PBE+U gives Rb₂CrW₃O₁₂ (rubidium chromium tungsten oxide) in C2/m, No. 12 a cell volume per atom of 15.3 A^3/atom.
WC predicts that ZrMoN2 in P-6m2 (remark: without LO-TO splitting) has a top zone-centre optical mode of 618 cm^-1.
PBEsol predicts that CeO (cerium oxide) in Fm3̄m, No. 225 (-1% biaxial strain in the (111) plane) (remark: doubtful) has an average DOS within approximately ±0.2 eV of the Fermi level of 1.224 states/eV per atom.
PBE predicts that Mn₃Ni₃Ge₂ (manganese nickel germanide) in R3̄m, No. 166 has an average DOS within approximately ±0.2 eV of the Fermi level of 0.915 states/eV per atom, a spin polarization ratio near the Fermi energy of 12.45 % and a maximum local spin moment of 1.857 μB.
SCAN predicts that ordered Cd₀.₂Zn₀.₈S in R3m, No. 160 has a CBM effective mass of 0.19 m_e.
PBE0 gives Sr₆SnPbO₂ (strontium tin lead oxide) in P4/mmm, No. 123 (P4/mmm order with 67% unlike pairs) (remark: doubtful: it includes the strain energy of another functional's geometry) an energy relative to the Fm3̄m ordering of 0.072 meV atom⁻¹.
PBEsol gives TiN in Fm-3m (on the lattice of HfN) (remark: without LO-TO splitting) a top zone-centre optical mode of 318 cm^-1.
PET-OMat-S (machine-learned potential) predicts that Cd₄S₂SeTe in Cm, No. 8 (-3% biaxial strain in the (001) plane, other dimensions held) has a strain energy Es of 17.60 meV atom⁻¹ and an average in-plane normal stress (+ tensile, − compressive) of -3.413 GPa.